First-principles data

We ran RPBE on N diffusion along the coincidence interface of Rh(111) with TiN(001) (16:11 coincidence cell, rotation angle 4.3°, TiN strained by 2.4% and -0.8%) (remark: the same calculation in r2SCAN missed its lab check; an idealized interface) and found that its interstitial N migration energy along [-101] is 1.10 eV and its interstitial N migration energy along [1-21] is 1.10 eV.
We ran RPBE on N diffusion along the Σ9 (114)[1-10] symmetric tilt grain boundary in bcc W (remark: the same calculation in r2SCAN missed its lab check) and found that its interstitial N migration energy along [1-10] is 0.89 eV and its interstitial N migration energy along [22-1] is 2.74 eV.
When N diffusion along the coincidence interface of Ir(111) with two sheets of graphene (lattice-matched at 13:16 surface cells with a 13.9° twist, mismatch strain of -0.5% and -0.5% taken up by graphene) is calculated with r²SCAN+rVV10 (remark: the same calculation in r2SCAN missed its lab check; an idealized interface), the interstitial N migration energy along [-101] is 0.96 eV and the interstitial N migration energy along [1-21] is 0.96 eV.
We ran DFT (PBEsol) on N diffusion along the coincidence interface of Ru(0001) with N-terminated TiN(111) (matched at 16:13 surface cells, rotated by 13.9°, TiN strained by 0.3% and 0.3%) (remark: the same calculation in r2SCAN missed its lab check; an idealized interface; some host atoms leave their sites in the lowest form) and found that its interstitial N migration energy along [2-1-10] is 1.80 eV and its interstitial N migration energy along [01-10] is 1.80 eV.